First-principles data

| formula | system | theory | mean internuclear distance r of the bonds taking part in the stretch [Å] | Cartesian force constant of the bonded pair projected onto the bond axis [eV/Å²] | portion of the band attributable to the stated motion [%] |
|---|---|---|---|---|---|
| α-cristobalite SiO2(101) with 4.9 single silanols per nm² | band of the antisymmetric N-C stretch of CH3 bonded to N (mixed with the rock of CH3 bonded to N; one mode per cell) at the reacting site before the step O-Hf(C5H5)(NMe2)(OH)* + H2O → O-Hf(C5H5)(OH)2* + HNMe2 (earlier: HfCp(NMe2)3 binds at O-H and loses NMe2 as HNMe2, then H2O replaces the grafted group's NMe2 with OH, releasing HNMe2), 1.6 nm² cell | r2SCAN+rVV10 | 1.456 | 19.7 | 57 |